First-principles data

Within r2SCAN+D3(BJ), a neutral Cu vacancy in bandylite (H4CuBO4Cl) (supercell of 44 atoms) is found to have a net spin magnetic moment per cell of 5 μB and a maximum local spin moment of 0.996 μB.
Within PBEsol, a Fe-on-Ga substitution in Ti2GaN (P63/mmc) (1 in every 8 substituted) (remark: doubtful) is found to have a net spin magnetic moment per cell of 1.354 μB.
A Co-on-Si substitution in hexagonal chromium disilicide (1 in every 18 substituted) was studied in PBEsol (remark: doubtful: the moment doesn't fit the electron count, so bands are partly filled on this k-mesh), where its net spin magnetic moment per cell equals 2.852 μB and its maximum local spin moment equals 0.732 μB.
Within r2SCAN, a K-on-Ba substitution in Ba2NbIrO6 (Fm-3m) (1 in every 8 substituted) (remark: doubtful) is found to have a net spin magnetic moment per cell of 0.330 μB and a maximum local spin moment of 0.053 μB.
Within r2SCAN, a Ni-on-Si substitution in chalcopyrite magnesium silicon phosphide (1 in every 16 substituted) is found to have a net spin magnetic moment per cell of 2 μB and a maximum local spin moment of 0.831 μB.
Within r2SCAN, a Mn-on-W substitution in NbWMo6 (P4/mmm) (1 in every 4 substituted) (remark: doubtful) is found to have a net spin magnetic moment per cell of 2.264 μB.
B substituting for C in LiCoC4O4 (P-43m) (6.25% B) was studied in TASK, where its net spin magnetic moment per cell equals 1.045 μB and its maximum local spin moment equals 0.632 μB.
In substituting for Ir (site 3 of 3) in WIr2Co (Amm2) (1 in 16) was studied in BEEF-vdW (remark: doubtful), where its net spin magnetic moment per cell equals 5.631 μB.